First-principles data

LuPa2Sc2Pt5 (Cmcm); PBEsol, quasi-harmonic to first order; PBEsol coefficient of linear thermal expansion (CLTE) at room temperature, averaged over the three axes 8.5 10⁻⁶/K; DFT-PBEsol average linear TEC in the range 300–1000 K 8.9 10⁻⁶/K; thermodynamic Gruneisen parameter γth from PBEsol at room temperature 1.58; PBEsol thermal pressure coefficient at room temperature 3.26 MPa/K
K₂LiFeCl₆ (Fm3̄m, #225); r2SCAN+U; ρ_calc 2.46 g/cc
LiTl2CoCl6 (Fm-3m); r2SCAN+rVV10; cell volume per atom 22.1 Å^3/atom
MnCr₅O₁₆ (P2₁/c, #14), element: Li; r²SCAN; average binding energy of interstitial Li 4.30 eV/atom; V_avg for Li intercalation 4.30 V; volume expansion upon Li insertion -6.7 %; incorporated Li content x (atoms/f.u.) 2; energy above competing phases after full Li insertion 12 meV/atom
Sr₃PbTe₄ (P4/mmm, #123); r2SCAN+rVV10; cell volume per atom 36.4 Å^3/atom
Fe₂VO₅ (P4₁22, #91); r2SCAN+U; ρ_calc 4.08 g/cc; ΔE vs. competing phases 55 meV/atom
KZr2Ge2Te2 (I4/mmm); r²SCAN; cell volume per atom 24.8 Å^3/atom
K₂CoO₃ (Cmce, #64); r2SCAN+U; shear modulus μ 19 GPa; Young's modulus 50 GPa
silicon(IV) oxide (Ama2, #40); an optimally tuned hybrid; calculated energy gap 10.21 eV [measured: SiO2 (amorphous, fused silica): band gap = 9.0 eV (298 K)]
KTaF6 (P63/mmc); HSE06; calculated direct band gap 8.72 eV
CrVO4-type VPO4 (Cmcm); r2SCAN+U+rVV10; magnetic moment 0.00 μB per atom
GdBS₃ (Pna2₁, #33); PBE; maximum atomic magnetic moment μ_max 6.90 Bohr magnetons; magnetic polarization J 0.00 T; energy of the lowest non-ferromagnetic order relative to the ferromagnetic state -1 meV per magnetic atom
Ca₂EuNbO₆ (R3, #146); r²SCAN; ρ_calc 5.06 g/cc; ΔE vs. competing phases 23 meV/atom; cohesive energy 6.18 eV/atom
BaSrCoWO₆ (F4̄3m, #216); r2SCAN+U; ρ_calc 7.21 g/cc; ΔE vs. competing phases 12 meV/atom
Mg₂Ti₂NbN₅ (I4₁/a, #88), NM calculation; r²SCAN; ρ_calc 5.15 g/cc; N(EF) 0.275 per eV per atom
NbMo₂O₆ (P4₂/mnm, #136); PBEsol; magnetic moment 0.00 μB per atom